Computed values

Crystal & Space group & Case & Method & Result \\
\hline
CsPbBr3 & R-3c & +3% biaxial strain in the (0001) plane & evGW0@r²SCAN & calculated band gap E$_{g}$ 3.34 eV \\
orthorhombic Mg$_{2}$STe$_{2}$Zn & Imm2, #44 & - & DFT-PBEsol & wavenumber of the lowest-lying optical phonon at the Brillouin zone centre (negative if imaginary) 43.64 cm-1; one-third of the trace of the high-frequency dielectric tensor 6.110; static refractive index n(0) averaged over directions 2.472 \\
trigonal AlGa$_{4}$P$_{6}$Sc & P3m1, #156 & - & DFT-HSE06 & calculated minimum direct band gap 2.504 eV; direction-averaged hole mass m$_{h}$ (harmonic mean) 0.357 m_0 \\
trigonal C$_{6}$Hf$_{2}$NbTa$_{3}$ & P$\bar{3}$m1, #164 & - & DFT-PBEsol & density of states N(E) averaged over approximately E$_{F}$ ± 0.4 eV 0.288 states/eV per atom; polycrystalline shear modulus in the Voigt-Reuss-Hill approximation 218.4 GPa; Hill Young's modulus E$_{H}$ 530.0 GPa; elastic stiffness coefficient c$_{11}$ 584.4 GPa; elastic stiffness coefficient c$_{12}$ 153.6 GPa; elastic stiffness coefficient c$_{13}$ 185.7 GPa \\